Relaxed structures from a DFT study of a free-standing 1.12 nm thick (110) film of W (Im-3m); 5 atomic layers, with 7 H atoms/nm² adsorbed in an ordered layer on the top face

They can include metastable forms, forms that only their symmetry keeps from distorting, and reference structures, such as a clean host or a free molecule. Many lattices were held, and may come from another functional.

A film (1 H and 10 W atoms), relaxed in PBEsol:
11
Lattice="1.8318 2.5906 0 -3.6637 2.5906 0 0 0 24" pbc="T T F"
W -3.538 2.512 7.666
W -0.789 2.511 7.662
W -1.706 1.214 9.805
W -2.622 3.804 9.805
W -3.537 2.506 12.034
W -0.789 2.506 12.033
W -1.712 1.214 14.255
W -2.622 3.799 14.261
W -3.535 2.503 16.406
W -0.824 2.53 16.442
H -1.17 0.834 17.49

A film (1 H and 10 W atoms), relaxed in r2SCAN:
11
Lattice="1.8318 2.5906 0 -3.6637 2.5906 0 0 0 24" pbc="T T F"
W -0.881 2.542 7.559
W -1.797 5.134 7.562
W -2.713 3.838 9.721
W 0.035 3.838 9.722
W -0.88 2.542 11.973
W -1.797 5.133 11.974
W -2.704 3.832 14.219
W 0.036 3.837 14.225
W -0.879 2.541 16.389
W -1.758 5.106 16.417
H 0.418 1.624 17.473
